{"compound": "monoclinic zirconia", "system": "Cl substitutional on O next to an Y substitutional on Zr, charge -1, spin 1/2, on the O site with 3 Zr at a mean 2.09 Å, about C1 symmetry, nucleus: Zr with 7 O at 2.06 to 2.29 Å, 3.11 Å from the atom with the most spin", "method": "DFT-HSE06", "remark": "hardly checked against measurements for such a metal; much of the isotropic part may be the PAW potential's error; the isotropic part is numerically unsure by about 3 MHz; the orbital term is left out, and may be large; the isotropic part lacks core polarization", "isotropic ⁹¹Zr HFCC [MHz]": 31.8}
{"compound": "HfZrO4", "space_group": "Pc", "system": "Sr on Hf's site next to a vacancy of O, polar orthorhombic phase, Hf and Zr in alternate (001) planes, charge +1, spin 1/2, on the O site with 2 Hf and 1 Zr at a mean 2.11 Å, about C1 symmetry, nucleus: Zr with 7 O at 2.07 to 2.26 Å, 2.07 Å from the atom with the most spin", "method": "DFT-HSE06", "remark": "this charge is never the stable one; the isotropic part is numerically unsure by about 3 MHz; the isotropic part lacks core polarization", "isotropic ⁹¹Zr HFCC [MHz]": 6.97}